Computed values

GGA-PBEsol gives H at the Σ19 symmetric tilt GB in fcc Cu with boundary plane (331) and tilt axis [1-10] (0.9 solute atoms per nm²) (remark: the same calculation in r2SCAN missed its lab check) a segregation energy at the most favorable segregation site, referenced to the lowest-energy bulk Cu site (negative means segregation is favorable) of -0.23 eV.
GGA-PBEsol gives C diffusion along the coincidence interface of Cu(111) with Ru(0001) (matched at 13:12 surface cells, rotated by 16.1°, Ru strained by -2.7% and -2.7%) (remark: the same calculation in r2SCAN missed its lab check; an idealized interface; metastable, as the host can rebuild around the defect) an energy of the segregated solute minus that at its most stable site in bulk Cu of -1.98 eV.
RPBE gives S diffusion along the coincidence interface of Cu(111) with Al-terminated wurtzite AlN(0001) (matched at 13:9 surface cells, rotated by 13.9°, AlN strained by -2.2% and -2.2%) (remark: the same calculation in r2SCAN missed its lab check; an idealized interface) an energy of the segregated solute minus that at its most stable site in bulk Cu of -1.22 eV.
RPBE gives F hopping along the Cu/TiN coincidence interface (Cu(111) ∥ TiN(111), N-terminated) (matched at 4:3 surface cells, rotated by 30°, TiN strained by -2.4% and -2.4%) (remark: the same calculation in r2SCAN missed its lab check; an idealized interface; some host atoms leave their sites in the lowest form) an energy of the segregated solute minus that at its most stable site in bulk Cu of -0.91 eV.
GGA-PBEsol predicts that H transport along the coincidence interface of Cu(111) with TaN(0001) of WC type, Ta-terminated (matched at 4:3 surface cells, rotated by 30°, TaN strained by -0.6% and -0.6%) (remark: the same calculation in r2SCAN missed its lab check; an idealized interface) has an energy of the segregated solute minus that at its most stable site in bulk Cu of -0.56 eV.
RPBE predicts that Sn diffusion along the coincidence interface of Cu(111) with β-Si₃N₄(0001) (matched at 9:1 surface cells, rotated by 0°, Si3N4 strained by -0.3% and -0.3%) (remark: the same calculation in r2SCAN missed its lab check; an idealized interface) has an energy of the segregated solute minus that at its most stable site in bulk Cu of -0.43 eV.
r2SCAN meta-GGA gives O diffusion along the coincidence interface of Cu(111) with Ta-terminated trigonal Ta2N(0001) (matched at 13:9 surface cells, rotated by 13.9°, Ta2N strained by -1.2% and -1.2%) (remark: this method missed its lab check; an idealized interface) an energy of the segregated solute minus that at its most stable site in bulk Cu of -2.53 eV.